Crystal  Symmetry  Case  Theory  Remark  Result  measured
3C-SiC  F-43m  -  DFT-PBEsol  -  Voigt-Reuss-Hill Poisson ratio ν$_{VRH}$ 0.171; calculated Vickers hardness (empirical relation) 28.26 GPa; isotropic aggregate V$_P$ 12.10 km/s; transverse sound velocity v$_t$ of the polycrystalline aggregate 7.622 km/s; Θ$_D$ (elastic) 1147 K  Poisson's ratio = 0.17 (3C, 298 K, isotropic aggregate average from single-crystal elastic constants), Vickers hardness = 2550 kgf/mm² (β, ceramic, 2 kgf load, hot pressed), longitudinal speed of sound = 11.2 km/s (cubic), Debye temperature = 1200 K (3C, quoted as acoustic-phonon Debye temperature, approximate); SiC (phase not stated): transverse speed of sound = 7.27 km/s (approximate)
rhombohedral perovskite KNbO$_3$  -  uniaxial strain ε = -0.5% along [0001]  DFT-r2SCAN  -  calculated E$_g$ (direct) 3.451 eV  -
hexagonal CuRh$_3$  P$\bar{6}$m2  -  PET-OMAD-S (machine-learned potential)  -  c$_{44}$ 84.55 GPa; Voigt-Reuss-Hill Poisson ratio ν$_{VRH}$ 0.301; isotropic aggregate V$_P$ 5.833 km/s; transverse sound velocity v$_t$ of the polycrystalline aggregate 3.114 km/s; Θ$_D$ (elastic) 439.7 K  -
hexagonal CHfMoTi  P6$_3$mc  -  DFT (LDA)  doubtful: it includes the strain energy of another functional's geometry  formation enthalpy -0.31 eV/atom  -